Computed values

Compound  Space group  System  Method  Result
CaBe2Ge2  P4/nmm  (100) surface plane, film 8.1 angstroms in thickness  PET-OMAD-S (machine-learned potential)  γ_surf 0.98 J m-2
AlN  Fm-3m  (110) surface, 7.2 Å film  PBE  mean distance to the closest neighbouring atom 1.970 angstrom; vertical distance between the film's topmost and bottommost nuclei 5.684 angstrom; separation of the closest pair of atoms 1.949 angstrom
disodium telluride  -  slab model of the (110) surface, t ≈ 8 Å, outermost Na atoms replaced with Li  PBE  CBM depth below vacuum 2.92 eV
ordered Sc0.5In0.5N  R-3m  -  PBEsol  mh* (harmonic average over directions) 0.404 mₑ; Hill shear modulus 121.4 GPa; VRH Young's modulus 302.3 GPa; second-order elastic constant C11 384.1 GPa; second-order elastic constant C12 113.4 GPa